| Compound | Functional | Hirshfeld charge on the Rh in the first reactant [e] | N-N distance (reacting bond in the second reactant) [Å] | N-N Mayer bond order (reacting bond in the second reactant) | Hirshfeld charge on the N at the reaction site in the second reactant [e] |
|---|---|---|---|---|---|
| gas-phase oxidative-addition pathway from RhH(PF3)3 + N2H4 to RhH(NH2)2(PF3)3 | ωB97X-D3(BJ) | -0.06 | 1.42 | 1.08 | -0.23 |